silicon (Si), platinum–antimony defect pair (Pt_Si–Sb_Si), charge 0, spin 1/2, about Cs symmetry, nucleus: Pt with 3 Si at 2.30 to 2.33 Å and 1 Sb at 2.55 Å, part of the defect and with the most spin by HSE → local spin population from Voronoi analysis 0.238 electrons, atomic s spin population ρ_s (PAW sphere) -0.001 electrons, spin-up minus spin-down p occupation in the atom's PAW sphere 0.028 electrons, N_d↑ − N_d↓ in the atom's PAW sphere 0.069 electrons
amorphous form of Ga2O3, Ga atom (bonded to 5 O; 2.14 Å from the defect) at an O vacancy (charge +2; the missing O was bonded to 3 Ga; nearest metals Ga at 1.8 Å, Ga at 2.1 Å, Ga at 2.4 Å, Ga at 2.8 Å and Ga at 3.3 Å) by r²SCAN (remark: such values missed their lab check; a learned potential made the glass; the structure isn't a minimum in HSE06; includes a lasting rearrangement of the glass) → ⁷¹Ga QCC (C_Q) 12.7 MHz, electric-field-gradient (EFG) asymmetry η 0.45
N2H4* → NH2NH* + H* on Mo(321) precovered with 1.2 C6H6/nm², 1.67 nm² surface supercell by r2SCAN+rVV10//rev-vdW-DF2 (remark: not checked against measurements) → ΔE_rxn (species adsorbed separately) -1.31 eV
SiI3OCH(CH2N(CH3)2)(CH3) adsorbed on Ni/Si-terminated NiSi(111) precovered with 10.4 O per nm², 1.54 nm² cell by rev-vdW-DF2 (remark: the surface itself rearranges; the layer rearranges into a lower form than its reference; an adsorbed state may be short-lived; the layer has a lower arrangement that the search missed; may include a further rebuilding of the surface) → net adsorbate charge (Bader partitioning of the electron density) 0.12 e, change in surface work function after adsorption -1.08 eV, highest harmonic vibrational frequency of the adsorbate 3076 cm⁻¹
α-quartz silica in #154, zirconium–oxygen defect pair (Zr_Si–O_i), overall spin moment 1 μB when the defect charge is -1, 0 μB when it is -2, metastable arrangement when it is -1 by DD-r2SCAN (remark: such values missed their lab check) → lattice relaxation energy in charge state -1, starting from the relaxed structure of charge state -2 2.04 eV, Huang–Rhys factor S for relaxation in charge state -1 from the geometry of charge state -2 54, effective vibrational quantum ħΩ at charge -1 along the generalized coordinate Q between charge states -1 and -2 33 meV, lattice relaxation energy in charge state -2, starting from the relaxed structure of charge state -1 2.22 eV, Huang–Rhys factor S for relaxation in charge state -2 from the geometry of charge state -1 50, effective vibrational quantum ħΩ at charge -2 along the generalized coordinate Q between charge states -1 and -2 40 meV
zinc blende GaN co-doped with 4.17% Ca and 4.17% Ge on the cation sites, zero pressure, one Ga44Ca2Ge2N48 SQS by GGA-PBEsol (remark: not checked against measurements) → cell length a 4.525 Å
β-Si3N4(0001) with 6.0 NH2 and 6.0 NH per nm², band of the symmetric N-H stretch of weakly hydrogen-bonded NH2 bonded to Hf and Si (one mode per cell) at the reacting site after the step N-Hf(NH2)(NEtMe)2* + NH3 → N-Hf(NH2)2(NEtMe)* + HNEtMe (earlier: Hf(NEtMe)4 binds at N-H and loses NEtMe as HNEtMe, then NH3 replaces the grafted group's NEtMe with NH2, releasing HNEtMe), 1.5 nm² cell by r2SCAN+rVV10 (remark: such values missed their lab check in r2SCAN+rVV10; the product may have lower forms) → harm. freq. 3454 cm⁻¹, harmonic freq. (deuterated, H → D) 2500 cm⁻¹
orthorhombic hafnia (HfO2) in #29, carbon–carbon defect pair (C_O–C_O), defect charge +4, O site with CN = 4, C1 point symmetry by RPBE at r2SCAN's lattice → d(C–C) at the defect 1.353 Å
surface-hydroxylated m-ZrO2(-111) (4.5 OH_br/nm²), C atom (bonded to 3 H and C) of intact adsorbed SiMe3(OEt), 0.75 nm⁻² coverage by r2SCAN on r2SCAN+rVV10 geometries (remark: a bond of the surface opens) → Q_Bader of C (ground state) 0.02 e, C Bader charge (core-hole state, incl. hole charge) -1.11 e, adsorbate Bader electron gain in the core-hole state (overstates charge transfer) 0.08
Br adsorbed on clean Rh(111), coverage 5.4 nm⁻², reaction HBr(g) → Br(surface) + 1/2 H2(g), surface unit cell of 0.75 nm² by RPBE//r2SCAN+rVV10 (remark: r2SCAN+rVV10 missed its lab check; r2SCAN+rVV10's magnetism here may be an artefact) → mean energy of reaction for building up this coverage from zero -1.01 eV
Si2Cl6 adsorbed on Si-terminated IrSi(011) (axes b < a < c) precovered with 3.8 PF3 per nm², 1.57 nm² surface supercell by r2SCAN+rVV10//rev-vdW-DF2 (remark: the same calculation in rev-vdW-DF2 missed its lab check on clean surfaces) → adsorption energy (negative values indicate binding) -0.62 eV, ΔE_ads relative to the clean surface (positive = weaker adsorption) 0.04 eV
I adsorbed on clean Ru(10-10), coverage 6.5 nm⁻², surface unit cell of 0.92 nm² by r2SCAN+rVV10 (remark: its electronic state is in doubt; r2SCAN+rVV10's magnetism here may be an artefact; this method missed its lab check on level shifts) → Φ 4.26 eV, change in work function from the unmodified surface -0.60 eV